First-principles data

Calculations on tetragonal CaAg2O2 (I41/amd) with r2SCAN+rVV10 yield a theoretical smallest direct gap of 1.618 eV.
Calculations on monoclinic Mn2PI (Cm) (ε_[100] = -2%, uniaxial) with HSE06 yield a theoretical smallest direct gap of 2.397 eV and a largest spin moment on one atom of 4.263 μB.
Calculations on trigonal CaBe2As2 (P-3m1) with GW (G₀W₀@PBE) yield a theoretical smallest direct gap of 2.376 eV.
Calculations on rhombohedral GaBAsSb (R3m) with HSE06 yield a theoretical smallest direct gap of 1.429 eV.